First-principles data

When a single palladium impurity atom in Ti<sub>3</sub>Si (titanium silicide) (P6<sub>3</sub>/mmc) is calculated with r²SCAN, the heat of solution of Pd is -1.23 eV, the heat of solution of Pd at saturation is 0.14 eV and the change of volume by one atom of Pd is 2.9 Å³. We ran r²SCAN on a single palladium impurity atom in Zr<sub>3</sub>InN (zirconium indium nitride) (Cmcm) and found that its heat of solution of Pd is -1.03 eV, its heat of solution of Pd at saturation is 0.54 eV and its change of volume by one atom of Pd is -6.5 Å³. We ran r²SCAN on a single palladium impurity atom in Ta<sub>5</sub>N<sub>6</sub> (tantalum nitride) (P6<sub>3</sub>/mcm) and found that its heat of solution of Pd is 1.45 eV, its heat of solution of Pd at saturation is 1.60 eV and its change of volume by one atom of Pd is 3.7 Å³. We ran r²SCAN on a single palladium impurity atom in intermetallic FeIr<sub>2</sub> (Immm) and found that its heat of solution of Pd is 0.06 eV, its heat of solution of Pd at saturation is 0.16 eV and its change of volume by one atom of Pd is 2.8 Å³. When a single palladium impurity atom in V<sub>2</sub>Mo<sub>2</sub>C<sub>3</sub> (vanadium molybdenum carbide) (C2/m) is calculated with r²SCAN, the heat of solution of Pd is 1.71 eV, the heat of solution of Pd at saturation is 1.81 eV and the change of volume by one atom of Pd is 0.8 Å³. When a single palladium impurity atom in Ti<sub>2</sub>CN (P4/mmm) is calculated with r²SCAN, the heat of solution of Pd is 3.53 eV, the heat of solution of Pd at saturation is 4.04 eV and the change of volume by one atom of Pd is 14.7 Å³. We ran r²SCAN on a single palladium impurity atom in PtGe<sub>2</sub> (platinum germanide) (Pnnm) and found that its heat of solution of Pd is -0.59 eV, its heat of solution of Pd at saturation is 0.24 eV, its change of volume by one atom of Pd is 0.2 Å³ and its binding energy of Pd with a vacancy is 0.22 eV. When a single palladium impurity atom in A15 Nb<sub>3</sub>Si is calculated with r²SCAN, the heat of solution of Pd is -1.15 eV, the heat of solution of Pd at saturation is -0.16 eV and the change of volume by one atom of Pd is 3.6 Å³.